Calculated properties

Q: What does r2SCAN on r2SCAN+rVV10 geometries give for the reaction Si-O + CH3OH → Si-OCH3 + H-O of one molecule with one Si-O bond in amorphous SiOCN containing 11 atomic percent hydrogen (modeled as Si40O40N18C10H14) (3-bond average, typical sites) (remark: barely checked against measurements; the glass is a bond-switching model; probably about 0.2 eV too low, to judge by coupled cluster on molecules; at some sites the attacked bond doesn't fully break; at some sites a higher saddle may lie on the way)?
A: The transition state energy ETS (referenced to the free gas and pristine glass) is 2.61 eV and the activation energy Ea from the lowest-energy pre-reaction state at the bond is 2.84 eV.

Q: What does optB88-vdW//rev-vdW-DF2 give for dissociation of adsorbed SiH2I2 into SiH2I* and I* on the Co/Si-terminated (100) surface of CoSi at an I precoverage of 5.1 nm⁻² (slab cell with a surface area of 1.17 nm²) (remark: the same calculation in rev-vdW-DF2 missed its lab check on clean surfaces' barriers; it may split as it lands; the layer rearranges into a higher form than its reference, and a lower one may exist; the search may have missed a lower arrangement of the layer; only an estimate, as no saddle converged)?
A: The forward activation barrier from the adsorbed reactant is 1.48 eV.

Q: What does r²SCAN give for Ir at the coincidence interface of Cu(111) with N-terminated TiN(111) (substituting on the most open Cu site, one solute atom per 0.66 nm², matched at 4:3 surface cells, rotated by 30°, TiN strained by -2.4% and -2.4%) (remark: not checked against measurements; an idealized interface, with no sites tried inside the TiN)?
A: The E_seg vs. substitutional solute in bulk Cu (E_seg < 0: segregation favored) is 0.02 eV.

Task: estimate the PW6B95-D3(BJ)//ωB97X-D3(BJ) result for the gas-phase oxidative addition TaHCp2 + HI → TaH2Cp2I (remark: the same calculation in ωB97M-V missed its lab check on transition metals' reaction enthalpies; strong spin-orbit coupling is left out).
Answer: enthalpy change of the reaction at 298 K -226.6 kJ/mol

Task: estimate the optB88-vdW//rev-vdW-DF2 result for the reaction MoOF4* → MoF4* + O* on Mo(110) precovered with 3.6 C2H5 per nm² (1.12 nm² cell) (remark: the same calculation in rev-vdW-DF2 missed its lab check on clean surfaces' barriers).
Answer: saddle-point energy with respect to the gaseous reactant -3.52 eV and change in apparent activation energy relative to the clean surface, both measured from the gas phase 0.07 eV

Task: estimate the ωB97X-D3(BJ) result for gaseous YCl3(NMe3)⁺ (doublet, in loosely held pieces, cation of: trichloro(trimethylamine)yttrium).
Answer: Hirshfeld charge on Y 0.89 e, per-atom Cl Hirshfeld charge -0.26 e, Hirshfeld Nα − Nβ for the Y atom 0.00 and Hirshfeld spin population on each Cl atom 0.00

Q: What does BEEF-vdW on rev-vdW-DF2 geometries give for an ordered monolayer of the alcohol C18H38O (R-OH → RO* + ½ H2, R = octadecyl) on bare (111)-oriented platinum surface (molecules packed at 3.75 per nm², 1 to a cell) (remark: not checked against measurements)?
A: The SAM formation energy per molecule vs the unfunctionalized surface and gas-phase precursor (negative if exothermic) is -0.62 eV and the work function of the bare surface is 5.92 eV.

Q: What does r²SCAN give for palladium silicide (P-62m) (Fe2P prototype, fully relaxed shear in the (01-10)[0001] slip system) (remark: past the first instability in r2SCAN)?
A: The strain along the plane normal under 10.5% shear is 1.9 %, the strain along the plane normal under 14% shear is 3.4 %, the strain along the plane normal under 15.8% shear is 4.7 %, the strain along the plane normal under 16.7% shear is 5.5 %, the strain along the plane normal under 17.5% shear is 6.5 % and the strain along the plane normal under 17.9% shear is 6.4 %.

Task: estimate the rev-vdW-DF2 result for the bond-breaking step IrF6* → IrF5* + fluorine adatom on iridium (211) with a preadsorbed CO density of 7.3 nm⁻² (slab cell with a surface area of 1.09 nm²) (remark: this method missed its lab check on clean surfaces' barriers; the layer has a lower arrangement that the search missed; the barrier may be too high, as the path starts above the reactants' lowest state; the layer rearranges into a higher form than its reference, and a lower one may exist).
Answer: forward activation barrier from the adsorbed reactant 0.66 eV

Task: estimate the harmonic transition-state theory on RPBE//rev-vdW-DF2 result for SiH4* dissociation into SiH3* and H* on Si-terminated TaSi2(10-12) with 7.9 preadsorbed Br atoms per nm² (slab cell with a surface area of 1.53 nm²) (remark: the layer has a lower arrangement that the search missed; the surface itself rearranges; the layer rearranges into a higher form than its reference, and a lower one may exist; may include a further rebuilding of the surface; getting through the layer probably has a higher barrier).
Answer: common logarithm of the reaction probability per surface collision from the gas phase at 300 °C, layer blocking not included -19.4

Task: estimate the PBEsol on rescaled r2SCAN geometries result for a free-standing 1.12 nm thick (110) film of HfN (Fm-3m) (7 atomic layers, 300 K, current along [1-10]) (remark: not checked against measurements).
Answer: Sharvin conductance per width GSh/W at a Fermi-level offset of -0.2 eV 11.9 G₀/nm, Sharvin conductance per width GSh/W at a Fermi-level offset of -0.1 eV 12.2 G₀/nm, Sharvin conductance per width GSh/W at a Fermi-level offset of +0.1 eV 12.3 G₀/nm and Sharvin conductance per width GSh/W at a Fermi-level offset of +0.2 eV 12.5 G₀/nm

Task: estimate the LC-ωPBE-D3(BJ)/SMD//B3LYP-D4 result for the aqueous cleavage of the Mo-O bond of MoO2(OH)-OMoO2OH (a cluster model of MoO3) by HF with H3O⁺ (3 further explicit waters, etchant at 1 mol/L, its parts already together, a path on which the metal first binds the new group) (remark: this method missed its lab check; no saddle was found, so a constrained structure stands in for it; includes the metal's uptake of water; the metal may hold too few waters; forms with a further bridge, which can be much lower, were left out).
Answer: ΔG(TS3, Mo–O cleavage) vs. separated reactants at 25 °C 16.6 kJ/mol

Task: estimate the HSE06 + transition-state theory with r2SCAN prefactors result for hydrogen interstitial (H_i) in amorphous In-Ga oxide with In:Ga = 2:1 (180-atom cell, configuration 4) (remark: a learned potential made the glass; the activation energy is too high, to judge by measurements).
Answer: activation energy of the defect's diffusivity at charge +1, 100 to 400 °C 1.09 eV and log₁₀(D₀ / cm² s⁻¹) for charge state +1, 100–400 °C -2.5

Q: What does HSE06 ΔSCF on r2SCAN+rVV10 geometries give for a surface Zn atom (bonded to O and 2 F, and to O of the adsorbate; 0.9 Å below the adsorbate-free surface's top heavy atom; one of 2 alike) beside reacted acetylacetone (enol) (split into C5H7O2 (on Zn) and H (on O)) on fluorinated ZnO(10-10) surface of wurtzite, 11.9 F per nm² (surface concentration Γ = 0.75 nm⁻²) (remark: its lab check passed, but had no case like this; the surface is metastable, as it has a lower form; its calibration, in a metal, may not carry over; other products may be lower)?
A: The Zn 2p3/2 core-level binding energy (CLBE, from the surface's pre-adsorption vacuum level, aligned to one measured peak) is 1028.08 eV.

Task: estimate the r²SCAN result for B diffusion along the [1-100] symmetric tilt boundary with a (11-21) boundary plane in hcp Ru (remark: this method missed its lab check).
Answer: Ea along [1-100], with any defect formation energy included 1.13 eV, Ea along [11-2-6], with any defect formation energy included 1.32 eV, activation energy in the easiest direction minus the bulk value -0.63 eV and minimum Qgb plus segregation energy, relative to lattice diffusion -0.98 eV

Q: What does rev-vdW-DF2 give for the band of the Si-O stretch of OH bonded to Si and Sn (one mode per cell) at the reacting site before the step Sn-O-H* + HfCl4 → Sn-O-HfCl3* + HCl (earlier: SnCl4 binds at O-H and loses Cl as HCl, then H2O replaces the grafted group's Cl with OH, releasing HCl (three times)) on α-cristobalite SiO2(101) with a single-silanol density of 4.9 nm⁻² (1.6 nm² per periodic cell)?
A: The ⟨d⟩ of the stretching bonds is 1.687 angstrom.

Q: What does binary-encounter-Bethe (BEB) theory on G0W0 levels//ωB97X-D3(BJ) give for gaseous Ga(NCO)2 (name: bis(isocyanato)gallium) (remark: not checked against measurements)?
A: The total electron-impact ionization cross section Q_ion(10 eV) is 0.0487 Å², the total electron-impact ionization cross section Q_ion(12 eV) is 0.286 Å², the total electron-impact ionization cross section Q_ion(15 eV) is 1.28 Å², the total electron-impact ionization cross section Q_ion(20 eV) is 3.47 Å², the total electron-impact ionization cross section Q_ion(30 eV) is 7.09 Å² and the total electron-impact ionization cross section Q_ion(50 eV) is 10.7 Å².

Task: estimate the r2SCAN+rVV10 result for the reaction Zn-O + H2S → Zn-SH + H-O of one molecule with one Zn-O bond in InGaZnO4 (amorphous) (at one 2.06 Å bond picked as typical, with the attacked Zn bonded to 5 O, and the leaving O to 1 Ga, 1 Zn and 2 In at angles of 95°, 104° and 125° to the bond, in the product) (remark: a learned potential made the glass; other bonds change too; the molecule falls apart with no barrier).
Answer: Zn···O separation of the attacked centre and the leaving atom 3.17 angstrom, Zn–S distance (attacked atom to the molecule's S) 2.47 angstrom, S–H distance (S from the molecule, H the transferred atom) 2.11 angstrom and distance between the leaving-group oxygen and the transferring hydrogen 0.98 angstrom

Q: What does r²SCAN give for an added Rh atom in a-Al3O3N (charge q = 0, average of all cells) (remark: not checked against measurements; a learned potential made the glass)?
A: The Em for migration 10 Å away from the lowest-energy site is 2.02 eV.

Task: estimate the optB86b-vdW result for an antiparallel bilayer of CdI2-type ZnBr2 on HfSe2 in AbC BaC stacking (sites lettered from the bottom, anions in capitals, strained to a common lattice) (remark: not checked against measurements).
Answer: out-of-plane potential difference (top minus bottom, in vacuum) 51.3 mV, in-plane rigid-layer mode frequency 11.5 cm-1 and rigid-layer breathing mode frequency 27.6 cm-1

Task: estimate the HSE06 (relaxed in HSE06) result for F on O's site in amorphous Ga-Zn oxide (Ga:Zn = 1:1) (at an O site originally bonded to Ga at 1.91 Å, Zn at 1.98 Å, Zn at 2.00 Å, Zn at 2.02 Å) (remark: a learned potential made the glass; not checked against measurements; one site in one model).
Answer: Fermi level, counted upwards from the conduction band minimum, at which the ion takes two electrons and parts into a neutral O vacancy and a distant ion (charge +1) 0.74 eV

Q: What does transition-state theory with Eckart tunneling on r2SCAN-D4//ωB97X-D3(BJ) (ωB97X-V for some structures) give for WH2(O)F2 + H2 → WH3(O)F + HF (gas-phase protonolysis) (remark: the same calculation in ωB97M-V missed its lab check on rates)?
A: The common logarithm of the high-pressure limiting rate coefficient in cm³ molecule⁻¹ s⁻¹ at 100 °C is -26.8, the common logarithm of the high-pressure limiting rate coefficient in cm³ molecule⁻¹ s⁻¹ at 200 °C is -23.7, the common logarithm of the high-pressure limiting rate coefficient in cm³ molecule⁻¹ s⁻¹ at 300 °C is -21.7 and the common logarithm of the high-pressure limiting rate coefficient in cm³ molecule⁻¹ s⁻¹ at 400 °C is -20.3.

Q: What does HSE06 give for a substitutional W impurity at the Ti site (WTi) in tetragonal strontium titanate (I4/mcm) (charge +1, spin 1/2, about C1 symmetry, nucleus: Ti with 6 O at 1.88 to 2.02 Å, 3.92 Å from the atom with the most spin) (remark: hardly checked against measurements for such a metal; some of the distortion may be the host's own; the orbital term is left out, and may be large)?
A: The ⁴⁷Ti anisotropic hyperfine coupling b (A∥ = a + 2b) is 1.40 MHz.

Q: What does r²SCAN give for the Mg-H pair (Mg_Si–H_i) in β-silicon nitride (P63/m) (ground-state configuration in each charge state) (remark: not checked against measurements)?
A: The relaxation volume in charge state -1 with the Fermi level at the valence band maximum is 10.9 Å³, the relaxation volume of the defect with charge -1, electron chemical potential at the CBM is 8.6 Å³, the change in formation energy per unit tensile biaxial strain in the (001) plane for charge state -1 with the Fermi level at the valence band maximum is -230 meV/%, the minimum ∂E_form/∂ε over orientations, uniaxial tension along [100] with lateral relaxation, charge state -1, Fermi level at Ev is -99 meV/% and the upper limit over orientations of the formation energy vs. tensile strain slope, uniaxial stress along [100], charge -1, Fermi energy at the valence band edge is -19 meV/%.

Q: What does r2SCAN+rVV10 give for Zn-doped polar orthorhombic ZrO2 (Pca2₁) with Zn on 3.12% of cation sites and charge-compensating vacancies on 1.56% of O sites (Zr31ZnO63 SQS (one configuration), (111) film strained biaxially by +2%, collective polarization reversal with role reversal of polar and spacer layers)?
A: The average displacement of the anions with respect to the cations is 0.487 angstrom and the average dynamical charge per anion along the switching path is -1.96 e.

Task: estimate the HSE06 result for a regular As-As bond with an added N atom near the Al2O3/As-terminated In0.5Ga0.5As(001) interface (1.2 Å below the upper Al2O3/As-terminated In0.5Ga0.5As(001) interface (interface 1), in the In0.5Ga0.5As) (remark: one site in one model; not checked against measurements).
Answer: passivation reaction energy relative to N2 molecules, with the Fermi level at In0.5Ga0.5As midgap (negative if exothermic) 1.41 eV and energy of passivation by NH3 with release of 3/2 H2 (exothermic if negative), Fermi level at mid-gap of In0.5Ga0.5As 2.52 eV

Task: estimate the RPBE on r2SCAN geometries result for Ga migration by the vacancy mechanism in OsAl (Pm-3m) (on Os's site, paired with a vacancy of Os, rich limits set by the pure elements or spontaneous vacancies, ignoring other compounds) (remark: the same calculation in r2SCAN missed its lab check; an upper bound; diffusion in real samples may be far faster).
Answer: activation energy of diffusion with equilibrium vacancies, Os-rich 3.90 eV and activation energy of diffusion with equilibrium vacancies, Al-rich 3.18 eV

Task: estimate the r2SCAN+rVV10 result for the band of the symmetric Si-C stretch of CH3 bonded to Si (one mode per cell) at the reacting site after the step O-H* + SiMe3(NMe2) → O-SiMe3* + HNMe2 on AlN(10-10), with one OH on each top Al and one H on each top N (0.9 nm² cell) (remark: the product may have lower forms).
Answer: harmonic wavenumber 648 cm-1

Task: estimate the HSE06 on r2SCAN+rVV10 geometries result for tetragonal P42/nmc Hf0.5Zr0.5O2 with Ba substituting 6.25% of the cation sites and charge-compensating vacancies on 3.12% of the O sites (epitaxially strained to the (111) plane of the polar phase at +2% biaxial strain, in its own lowest-energy orientation, single Hf15Zr15Ba2O62 SQS) (remark: the same calculation in r2SCAN+rVV10 missed its lab check; the polar phase is strongly distorted; the tetragonal cell is distorted, and is tetragonal only on average).
Answer: ΔE vs. polar Pca21 film 7.0 meV per formula unit

Task: estimate the HSE06-D3(BJ)//r2SCAN+rVV10 result for the reaction Cr(hfac)2* + F* → Cr vacancy + CrF(hfac)2(g) at a top Cr atom (originally bonded to 5 F) on CrF3(01-12) (5-fold-coordinated site) (1.27 nm² slab cell) (remark: not checked against measurements; a state may be metastable; includes a rearrangement of the surface).
Answer: etch product desorption energy 4.76 eV

Task: estimate the optB86b-vdW result for a bilayer of SnSSe (S-Sn-Se from the bottom) on ZrSe2 in AbC BcA stacking (sites lettered from the bottom, anions in capitals, strained to a common lattice) (remark: not checked against measurements; rough, as the gap is nearly or fully closed).
Answer: VBM energy with the top-side vacuum level set to zero -5.481 eV and conduction band edge Ec relative to the vacuum level on the upper side -5.336 eV

Task: estimate the LAK on r2SCAN geometries result for an O atom (bonded to 1 Ga and 3 Zn; 2.83 Å from the defect) at an O vacancy holding two H (charge 0; as two H on metals; the missing O was bonded to 2 Ga and 1 Zn; nearest metals Ga at 1.8 Å, Zn at 2.0 Å, Ga at 2.8 Å, Zn at 3.2 Å and Zn at 3.3 Å) in a-Ga-Zn-O (cation ratio Ga:Zn = 1:5) (remark: such values missed their lab check; a learned potential made the glass; includes a lasting rearrangement of the glass).
Answer: C_Q (e²qQ/h) of ¹⁷O -2.93 MHz